Task: estimate the r2SCAN+rVV10 result for a surface Si atom (bonded to H, 2 Si and 4 Ti; level with the adsorbate-free surface's top heavy atom) beside reacted SiHMe3 (split into C3H9Si (on Si and Ti) and H (on Si and Ti)) on bare C54-TiSi2(001) (coverage 0.64 per nm²) (remark: the thin slab distorts; the surface is metastable, as it has a lower form; other products may be lower).
Answer: bond length Si-H 1.67 Å, shortest bond length Si-Si 2.52 Å, longest bond length Si-Si 2.58 Å, shortest bond length Si-Ti 2.61 Å and longest bond length Si-Ti 2.98 Å

Task: estimate the r2SCAN+rVV10 result for ZrO2:Mg (Pca2₁, 3.12% cation-site substitution, 1.56% of O sites vacant for charge balance) ((001) layer biaxially strained by +1%, one Zr31MgO63 quasirandom cell, no configurational averaging) (remark: not checked against measurements).
Answer: lattice constant a 5.314 Å, lattice constant b 5.109 Å and lattice constant c 5.064 Å

Q: What does ωB97X-D3(BJ) give for gaseous COF2⁺ (doublet, cation of: carbonyl fluoride)?
A: The C-O distance is 1.268 Å, the C-F distance (center to ligand) is 1.244 Å, the F-C-F angle is 121 degrees and the F-C-O angle is 120 degrees.

Q: What does harmonic transition-state theory on RPBE//rev-vdW-DF2 give for Ta(C2H5)Cl4(ads) → TaCl4(ads) + C2H5(ads) on Al3Ta(110) with Al termination (remark: the program warned about an electronic state)?
A: The log10 of the backward rate constant in s⁻¹ (300 °C, per site at unit coverages) is -0.7.

Task: estimate the PBE0-D3(BJ) result for gaseous BiMe2(NEt2).
Answer: dipole moment 0.80 D, HOMO energy -5.56 eV, computed HOMO-LUMO gap 5.19 eV, zero-point energy 551.4 kJ/mol, standard entropy at 298 K 478 J/(mol K) and harmonic wavenumber of the strongest infrared band 2992 cm-1

Task: estimate the r2SCAN+rVV10 on r2SCAN geometries result for interstitially incorporated Cu in amorphous Y2Si2O7 (Fermi level in the centre of the gap) (remark: not checked against measurements; a learned potential made the glass).
Answer: most stable charge state 1 e

Q: What does DD-r2SCAN give for B on Al's site next to Li on Al's site in wurtzite AlN (space group P63mc) (in its lowest form at each charge) (remark: not checked against measurements)?
A: The lowest principal value of the elastic dipole (positive if it expands the crystal) (charge 0) is -10.3 eV, the middle principal value of the elastic dipole (positive if it expands the crystal) (charge 0) is -7.8 eV and the highest principal value of the elastic dipole (positive if it expands the crystal) (charge 0) is -4.4 eV.

Q: What does TASK give for an O vacancy with 2 N in place of 2 O beside it near the interface of amorphous HfO2 on amorphous In2O3 (1.3 Å into the amorphous In2O3 from interface 1) (remark: one site in one model; the glass itself may hold the carrier; the same calculation in HSE06 missed its lab check)?
A: The transition level above valence band of amorphous In2O3 (+2/0) is 1.57 eV.

Task: estimate the binary-encounter-Bethe (BEB) theory on Hartree-Fock orbitals with an ωB97M-V threshold result for gaseous Nb(OEt)5 (name: pentaethoxoniobium) (remark: not checked against measurements; Hartree-Fock's electronic state may differ from DFT's).
Answer: total electron-impact ionization cross section at 10 eV 0.164 Å², total electron-impact ionization cross section at 12 eV 0.864 Å², total electron-impact ionization cross section at 15 eV 3.41 Å², total electron-impact ionization cross section at 20 eV 10.9 Å², total electron-impact ionization cross section at 30 eV 23.2 Å² and total electron-impact ionization cross section at 50 eV 34.5 Å²

Q: What does rev-vdW-DF2 give for CH3CHCH(ads) → CH2CHCH(ads) + H(ads) on CoAl(110) with mixed Al/Co termination?
A: The C-H distance in the transition state (breaking bond) is 1.34 Å, the magnitude of the transition state's imaginary frequency (rigid slab) is 408 cm-1, the net Bader charge on the adsorbate in the transition state is -0.85 e and the zero-point correction to the forward barrier is -0.14 eV.

Task: estimate the r2SCAN-D4//PBE0-D3(BJ) result for the gas-phase reaction GeMe3(CH2Ph) → GeMe3 + CH2Ph.
Answer: bond dissociation enthalpy at 298 K 259.6 kJ/mol

Task: estimate the DFT-LDA result for Hf0.5Zr0.5O2:Ca (Pca2₁, 3.12% cation-site substitution, 1.56% of O sites vacant for charge balance) (0% biaxial strain relative to the polar phase's (111) plane, lowest-energy orientation for this phase, one Zr16Hf15CaO63 SQS cell) (remark: not checked against measurements).
Answer: energy relative to the polar Pca21 film 0.0 meV per formula unit